First-principles data

We ran HSE06 hybrid DFT on a copper substitutional on boron in c-BN (charge 0, spin 1, about C2v symmetry, nucleus: B with 4 N at 1.54 to 1.57 Å, 2.59 Å from the atom with the most spin, mean of 2 alike) (remark: in a test radical the isotropic part was over 25% off the all-electron value) and found that its smallest-magnitude principal value of the ¹¹B hyperfine tensor is -2.21 MHz, its intermediate-magnitude principal value of the ¹¹B hyperfine tensor is -5.09 MHz, its principal ¹¹B hyperfine coupling constant with the largest absolute value is -6.10 MHz and its core spin-polarisation contribution to the ¹¹B Fermi contact term is 0.44 MHz.